Computed values

HSE06 hybrid DFT run on Cu2PdSc2 (100) (I4/mmm), 9.9 Å slab (remark: doubtful: it includes the strain energy of another functional's geometry) finished: surface energy = 1.66 J/m²
PET-MAD-S 1.6 (machine-learned potential) run on La2Se3 (010) (P2_1/m), 10.6 Å slab finished: surface energy = 0.73 J/m²
r2SCAN+D3(BJ) run on BiO2 (C2/c), (001) surface, 14.6 Å film finished: surface energy = 1.48 J/m²
r2SCAN meta-GGA run on AsPRh (100) (P2_1/c), 10.9 Å slab finished: surface energy = 1.10 J/m²
optPBE-vdW run on As3CuSn2 (010) (Cc), 12.4 Å slab (remark: doubtful: it includes the strain energy of another functional's geometry) finished: surface energy = 0.67 J/m²
HSEsol run on La3NiPt2Sn3 (10-10) (P-62m), 6.6 Å slab (remark: doubtful: it includes the strain energy of another functional's geometry) finished: surface energy = 1.30 J/m²
HSE06 hybrid DFT run on CdEuSn (10-10) (P6_3mc), 8.5 Å slab (remark: doubtful: it includes the strain energy of another functional's geometry) finished: surface energy = 1.06 J/m²
HSE06 hybrid DFT run on Co3Fe5NiPt (110) (P4mm), 5.8 Å slab (remark: doubtful: it includes the strain energy of another functional's geometry) finished: surface energy = 2.30 J/m²
HSE06 hybrid DFT run on MoN3Zr2 (100) (C2/m), 11.4 Å slab (remark: doubtful: it includes the strain energy of another functional's geometry) finished: surface energy = 2.55 J/m²
SevenNet-l3i5 (machine-learned potential) run on Br5Cs2FRe (100) (I4mm), 3.7 Å slab (remark: not the ground state) finished: surface energy = 0.06 J/m²
HSE06 hybrid DFT run on AsGa3InN3 (010) (Cm), 5.2 Å slab (remark: doubtful: it includes the strain energy of another functional's geometry) finished: surface energy = 0.68 J/m²
r2SCAN+D3(BJ)-ATM run on Ba8Au2P (C2/m), (110) surface, 15.9 Å film (remark: doubtful: it includes the strain energy of another functional's geometry) finished: surface energy = 0.44 J/m²
DFT (PBEsol) run on TiRh3 (P63/mmc), (10-10) surface, 9.4 Å film finished: surface energy = 2.61 J/m²
MACE-MPA-0 (machine-learned potential) run on Ca3Ir2Zn3 (001) (Cmcm), 22.2 Å slab finished: surface energy = 0.73 J/m²
PET-MAD-S 1.6 (machine-learned potential) run on Au2Sn3 (P63/mmc), (0001) surface, 6.6 Å film finished: surface energy = 0.62 J/m²
PET-OMat-S (machine-learned potential) run on NaNiO2 (100) (Pmmn), 7.0 Å slab finished: surface energy = 1.59 J/m²
HSE06 hybrid DFT run on IrGaGe2 (Cmcm), (110) surface, 10.7 Å film (remark: doubtful: it includes the strain energy of another functional's geometry) finished: surface energy = 1.31 J/m²
DFT (PBEsol) run on CeLi3Sb2 (10-10) (P-3m1), 7.9 Å slab finished: surface energy = 1.00 J/m²
SevenNet-0 (machine-learned potential) run on MgNbCo2 (Fm-3m), (110) surface, 10.6 Å film finished: surface energy = 1.38 J/m²
r2SCAN meta-GGA run on AgCl3Na2 (001) (I4/mmm), 8.3 Å slab finished: surface energy = 0.19 J/m²
DFT (PBEsol) run on BPd2 (001) (Pnnm), 6.2 Å slab finished: surface energy = 2.17 J/m²
DFT (PBEsol) run on AgO2Pt (110) (C2/m), 8.8 Å slab finished: surface energy = 1.72 J/m²
HSE06 hybrid DFT run on Co4NiPd2Pt3 (110) (P4/mmm), 3.8 Å slab (remark: doubtful: it includes the strain energy of another functional's geometry) finished: surface energy = 1.80 J/m²
r2SCAN meta-GGA run on SrCa2Zn2Ga2 (R-3m), (11-20) surface, 4.5 Å film finished: surface energy = 0.73 J/m²